Simulation summary

[rev-vdW-DF2] β-Si3N4(0001) with NH2 and NH coverages of 6.0 and 6.0 nm⁻², band of the umbrella of CH3 bonded to C (2 modes per cell) at the reacting site after the step Ru(dmbd)(CO)3 → Ru(dmbd)(CO)2* + CO (dmbd = 2,3-dimethylbutadiene), 1.5 nm² surface cell (remark: not checked against measurements; the product may have lower forms): infrared intensity (per cell, field normal to the surface) = 3.3 km/mol
[harmonic transition-state theory on optB88-vdW//rev-vdW-DF2] ZrCl* to Zr* + Cl* step over Al-terminated D023 ZrAl3(110) (remark: the same calculation in rev-vdW-DF2 missed its lab check on barriers): log10 of the forward rate constant in s⁻¹ (200 °C) = -0.9, log10 of the forward rate constant in s⁻¹ (300 °C) = 1.4, log10 of the forward rate constant in s⁻¹ (400 °C) = 3.0, log10 of the backward rate constant in s⁻¹ (300 °C, per site at unit coverages) = 8.9
[LAK on r2SCAN geometries] amorphous ternary oxide containing gallium and zinc in a mole ratio of 1 to 5, H atom (neighbours Ga at 1.65 Å (which has 3 O), Zn at 1.71 Å (3 O); nearest O at 2.80 and 2.81 Å) at an O vacancy holding two H (charge 0; as two H on metals; the missing O was bonded to 1 Ga and 3 Zn; nearest metals Ga at 1.8 Å, Zn at 2.0 Å, Zn at 2.7 Å, Zn at 2.8 Å and Zn at 3.1 Å) (remark: such values missed their lab check, which had only other elements; a learned potential made the glass): quadrupole coupling C_Q of ²H = 0.067 MHz, field-gradient asymmetry η = 0.50
[r2SCAN meta-GGA] hexagonal gallium nitride, P_N–Be_Ga complex, charge 0, Cs symmetry, local vibrational mode: the 5th highest of 6, in a phonon gap: angle of the motion from the c axis (for the defect's Be) = 38 degrees
[RPBE//r2SCAN+rVV10] (-111) HfF4 surface, reaction Hf* + F* + CH4(g) → Hf(CH3)* + HF(g) at a top Hf atom (originally bonded to 6 F), 1.78 nm² supercell (remark: not checked against measurements): reaction energy of the ligand's uptake = 2.39 eV
[r2SCAN ΔSCF on r2SCAN+rVV10 geometries] hydroxylated α-cristobalite SiO2(101) (single silanols, 4.9 OH/nm²), N atom (in C9H17N2O3Zr; bonded to 2 C and Zr; accepting an H bond from O; one of 2 alike) of the adsorbed product of the step O-Zr(C5H5)(NMe2)2* + O3 → O-Zr(C5H5)(NMe2)(NMeCH2-OOOH)* (earlier: ZrCp(NMe2)3 binds at O-H and loses NMe2 as HNMe2), surface concentration Γ = 0.61 nm⁻² (remark: not checked against measurements; the product may have lower forms): core-level N 1s binding-energy shift (relative to N bonded to 2 C and Zr in gaseous ZrCp(NMe2)3, a mean over 3 such atoms) = 0.78 eV, initial-state part of the N 1s shift (relative to N bonded to 2 C and Zr in gaseous ZrCp(NMe2)3, a mean over 3 such atoms) = 1.25 eV, final-state (screening) part of the N 1s shift (relative to N bonded to 2 C and Zr in gaseous ZrCp(NMe2)3, a mean over 3 such atoms) = -0.47 eV
[HSE06 hybrid DFT] As dangling bond with one As, one Ga and one In back-bond near the Al2O3/As-terminated In0.5Ga0.5As(001) interface, 1.4 Å into the In0.5Ga0.5As from interface 2, the lower As-terminated (001) face of In0.5Ga0.5As against Al2O3, total charge 0, reaction: As-H + H2O → As-OH + H2 (remark: one path at one site in one model; an end point may not be fully relaxed; may include a change elsewhere in the stack; the path dips below its start; not checked against measurements): energy of the initial state relative to the neutral passivated site alone and H2O in the gas = -0.51 eV
[ωB97X-D3(BJ)] the transition state of the gas-phase ligand exchange WO2Cl2 + BBr3 → WO2BrCl + BBr2Cl, singlet path, step 2 of 2: B-Cl distance (bond that the reaction forms) = 1.84 Å, B-Cl Mayer bond order (bond that the reaction forms) = 1.01
[HSE06 hybrid DFT] sphalerite (zinc sulfide), diffusion of interstitial He, path: the lowest for long-range travel, charge 0 (remark: not checked against measurements): migration barrier = 0.66 eV, migration volume (positive if pressure raises the barrier) = 2.6 Å³, slope of the migration barrier with tensile biaxial strain in the (001) plane = -10 meV/%, slope of the migration barrier with tensile strain under uniaxial stress along [110] (minimum over orientations) = -20 meV/%, slope of the migration barrier with tensile strain under uniaxial stress along [110] (maximum over orientations) = 10 meV/%
[LAK on r2SCAN geometries] amorphous 3:2:1 indium-gallium-zinc oxide, Zn atom (bonded to 5 O; 3.48 Å from the defect) at an O vacancy (charge +2; the missing O was bonded to 1 In, 2 Ga and 1 Zn; nearest metals In at 2.3 Å, Ga at 2.3 Å, Ga at 2.4 Å, Zn at 2.9 Å and Ga at 3.0 Å) (remark: such values missed their lab check; a learned potential made the glass; the sign means little, as η is near 1): quadrupole coupling C_Q of ⁶⁷Zn = -14.7 MHz
[rev-vdW-DF2] the reaction Ir(cod)(Cp)* + O* → Ir(cyclo[CCH2CH2CHCHCH2CH2CH])(Cp)* + OH* on Ir(111) precovered with 7.4 O per nm², 1.61 nm² cell, cod: 1,5-cyclooctadiene (remark: this method missed its lab check on clean surfaces' barriers; the barrier may be too high, as the path starts above the reactants' lowest state): activation barrier from the separately adsorbed reactants = 1.51 eV
[PBEsol on r2SCAN+rVV10 geometries] a free-standing (-111) film of 6 cation layers cut from monoclinic (P21/c) HfO2, 2×1 cell, bare, doped with 2 Y for Hf and 1 O vacancy per 87 Å² cell, dopants in the outermost cation layer (remark: the same calculation in r2SCAN+rVV10 missed its lab check): segregation energy from the film's middle (negative if favorable) = -1.187 eV per Y